First-principles data

C6H14Ge3N2O6 in P2_12_12 was studied in r2SCAN+rVV10 shifted to the HSE06 gap, where its onset of direct absorption at 1 per μm equals 5.61 eV, its calculated onset above band gap equals 0.08 eV, its onset of direct absorption at 10 per μm equals 6.85 eV, its direct absorption at 589 nm equals 0.00 per μm and its efficiency of an ideal solar cell 0.5 μm thick by direct absorption equals 0.0 %.

Within r2SCAN shifted to the HSE06 gap, Ca4Nb2O9 in P1 is found to have a refractive index at long wavelengths of 2.03, an electronic permittivity of 4.11, a refractive index at 589 nm of 2.08, a birefringence at long wavelengths of 0.049, a birefringence at 589 nm of 0.053 and a Abbe number of 30.

Rb3Ag2PdF9 in P-3m1 was studied in HSE06, where its calculated gap of one spin equals 2.54 eV.

Within r2SCAN, HfCu8In3 in R3m is found to have a volume of 14.5 Å³ per atom.

La3Mg2Zn in P4/mmm was studied in r2SCAN, where its bulk modulus equals 38 GPa.

K4V2O5Se2 in C2/m was studied in r2SCAN shifted to the HSE06 gap, where its refractive index at 589 nm (nearly perpendicular to the ab plane) equals 1.93, its refractive index at 589 nm (along b) equals 1.98 and its refractive index at 589 nm (at 5° from a) equals 2.54.

Within r2SCAN, Pd2Zn3 in R-3m is found to have a states at the Fermi level of 0.18 per eV per atom.

Within r2SCAN+rVV10, Cu2Au2Se7 in P-1 is found to have a formation energy of 0.03 eV per atom.